formula	case	functional	remark	result
non-crystalline In–Ga–Zn oxide with [In]:[Ga]:[Zn] = 1:1:2	O atom (bonded to 1 In and 2 Zn; 3.88 Å from the defect) at an O vacancy with one H 3.4 Å away (charge -1; as H on metal; the missing O was bonded to 1 Ga and 3 Zn; the metals nearest to the vacant site are Zn at 1.5 Å, Ga at 1.6 Å, Zn at 2.8 Å, Zn at 3.3 Å and Zn at 3.4 Å)	HSE06 on r2SCAN geometries	such values missed their lab check; a learned potential made the glass; metals trap two of the electrons, and in HSE06 such forms are almost never as stable as charge +1	C_Q(¹⁷O) 5.95 MHz
non-crystalline In–Ga–Zn oxide with [In]:[Ga]:[Zn] = 1:4:1	O atom (neighbours Ga at 1.84 Å (which has 4 O), Ga at 1.88 Å (5 O), Zn at 1.94 Å (5 O); 2.48 Å from the defect) at interstitial H (charge -1; as H on metal; nearest metals Ga at 1.7 Å, Ga at 1.8 Å, Ga at 2.7 Å, Ga at 2.9 Å and Zn at 3.2 Å)	LAK on r2SCAN geometries	such values missed their lab check; a learned potential made the glass; usually not the lowest form at this charge	C_Q(¹⁷O) 5.06 MHz; ηQ 0.64
non-crystalline In–Ga–Zn oxide with [In]:[Ga]:[Zn] = 5:1:6	O atom (bonded to 2 In and 2 Zn; 3.80 Å from the defect) at interstitial H (charge -1; as a hydroxyl; nearest metals In at 2.6 Å, In at 2.6 Å, In at 2.6 Å, Ga at 2.7 Å and Zn at 2.9 Å)	HSE06 on r2SCAN geometries	such values missed their lab check; a learned potential made the glass; it may ionize in a larger cell; metals trap two of the electrons, and in HSE06 such forms are almost never as stable as charge +1; includes a lasting rearrangement of the glass	C_Q(¹⁷O) 5.88 MHz
non-crystalline In–Ga–Zn oxide with [In]:[Ga]:[Zn] = 2:1:3	O atom (bonded to 2 Ga and 2 Zn; 3.06 Å from the defect) at interstitial H (charge -1; as H on metal; nearest metals Ga at 1.6 Å, In at 1.9 Å, Zn at 2.7 Å, Zn at 3.0 Å and Ga at 3.2 Å)	HSE06 on r2SCAN geometries	such values missed their lab check; a learned potential made the glass; usually not the lowest form at this charge	C_Q(¹⁷O) -2.73 MHz
a-In-Ga-O (cation ratio In:Ga = 1:2)	O atom (bonded to 3 Ga; 3.94 Å from the defect) at an O vacancy (charge +2; the missing O was bonded to 3 Ga; nearest metals Ga at 2.0 Å, Ga at 2.1 Å, Ga at 2.2 Å, In at 3.2 Å and Ga at 3.7 Å)	LAK on r2SCAN geometries	such values missed their lab check; a learned potential made the glass; includes a lasting rearrangement of the glass	C_Q(¹⁷O) 4.83 MHz
amorphous In-Ga oxide (In:Ga = 1:5)	O atom (of a hydroxyl; neighbours Ga at 1.86 Å (which has 4 O), In at 2.11 Å (6 O); H at 1.001 Å; 1.0 Å from the defect) at interstitial H (charge -1; as a hydroxyl; nearest metals Ga at 2.2 Å, Ga at 2.3 Å, In at 2.7 Å, Ga at 3.3 Å and Ga at 3.6 Å)	HSE06 on r2SCAN geometries	such values missed their lab check; a learned potential made the glass; the structure isn't a minimum in HSE06; it may ionize in a larger cell; metals trap two of the electrons, and in HSE06 such forms are almost never as stable as charge +1; the sign means little, as η is near 1	C_Q(¹⁷O) 5.48 MHz; ηQ 0.89
amorphous Ga-Zn oxide (Ga:Zn = 1:5)	O atom (bonded to 2 Ga and 1 Zn; 2.51 Å from the defect) at an O vacancy holding one H (charge -1; as H on metal; the missing O was bonded to 1 Ga and 3 Zn; nearest metals Ga at 1.6 Å, Zn at 1.8 Å, Zn at 2.1 Å, Zn at 2.7 Å and Ga at 3.2 Å)	LAK on r2SCAN geometries	such values missed their lab check; a learned potential made the glass; metals trap two of the electrons, and in HSE06 such forms are almost never as stable as charge +1	C_Q(¹⁷O) 4.69 MHz
a-Ga-Zn-O (cation ratio Ga:Zn = 2:1)	O atom (bonded to 3 Ga at 1.83 to 2.03 Å), defect-free, quenched sample 7	r2SCAN meta-GGA	such values missed their lab check; a learned potential made the glass	C_Q(¹⁷O) 5.88 MHz; ηQ 0.62
a-In-Zn-O (cation ratio In:Zn = 1:2)	O atom (bonded to 2 In and 2 Zn; 2.51 Å from the defect) at interstitial H (charge +1; as a hydroxyl; nearest metals Zn at 2.3 Å, Zn at 2.5 Å, In at 2.7 Å, In at 2.7 Å and In at 2.7 Å)	r2SCAN meta-GGA	such values missed their lab check; a learned potential made the glass	C_Q(¹⁷O) -2.51 MHz; ηQ 0.73
a-Ga-Zn-O (cation ratio Ga:Zn = 1:2)	O atom (bonded to 1 Ga and 3 Zn; to 1 Ga and 2 Zn without the defect; 3.96 Å from the defect) at interstitial H (charge -1; as a hydroxyl; nearest metals Zn at 2.2 Å, Zn at 2.4 Å, Zn at 2.5 Å, Zn at 2.6 Å and Zn at 2.7 Å)	LAK on r2SCAN geometries	such values missed their lab check; a learned potential made the glass; metals trap two of the electrons, and in HSE06 such forms are almost never as stable as charge +1; includes a lasting rearrangement of the glass	C_Q(¹⁷O) -3.00 MHz
amorphous In-Ga oxide (In:Ga = 3:1)	O atom (bonded to 2 In and 1 Ga; 3.63 Å from the defect) at interstitial H (charge +1; as a hydroxyl; nearest metals Ga at 2.4 Å, In at 2.6 Å, In at 2.7 Å, In at 2.9 Å and In at 3.1 Å)	HSE06 on r2SCAN geometries	such values missed their lab check; a learned potential made the glass	C_Q(¹⁷O) 6.11 MHz
non-crystalline In–Ga–Zn oxide with [In]:[Ga]:[Zn] = 1:3:6	O atom (bonded to 2 In and 2 Zn; 2.61 Å from the defect) at an O vacancy holding one H (charge +1; as H on metal; the missing O was bonded to 3 In and 1 Zn; nearest metals In at 2.2 Å, In at 2.5 Å, Zn at 2.5 Å, In at 2.5 Å and In at 3.0 Å)	r2SCAN meta-GGA	such values missed their lab check; a learned potential made the glass	C_Q(¹⁷O) 2.61 MHz; ηQ 0.84